First-principles data

According to HSE, Ti5Au2Al(100) surface [I4/mmm, #139] (t_film = 6.0 Å) has a calculated band gap of 0.0 eV.

According to HISS, the (101) surface of Nb2Pt [I4/mcm] (8.0 Å film) has a calculated band gap of 0.0 eV. As measured, bulk Nb2Pt (P42/mnm) has a band gap of 0 eV (a metal, no gap).

At the HSE level, an atomically thin sheet of FeMoO4Cl [P4/nmm, #129] (2-layer slab) (remark: not the ground state) shows a calculated band gap of 2.9 eV.

According to MS0, Cd2SPo [I-42d] has a calculated band gap of 0.2 eV.

At the LDA level, a thin (100)-oriented layer of ScAlGe (~8 Å thick, indexed on the ordered crystal's axes, outermost Al replaced by In) shows a calculated band gap of 0.0 eV.

At the HSEsol level, the (100) surface of BeCd3S4 [I-42m] (5.6 Å film) shows a calculated band gap of 1.3 eV.

At the GGA-PBEsol level, ZnSnO3 [C2] shows a calculated band gap of 0.3 eV. Measurements on ZnSnO3 (phase not stated) find a band gap of 3.5 eV (1e+20 carriers per cm³).

At the HSE level, ScAu2Si [Cmcm] shows a calculated band gap of 0.0 eV.